Crystal	System	Method	Closest Si-F distance [Å]
gaseous SiF2(OSiMe3)⁺	singlet, rearranged, cation of: difluoro(trimethylsiloxo)silicon	ωB97X-D3(BJ)	1.584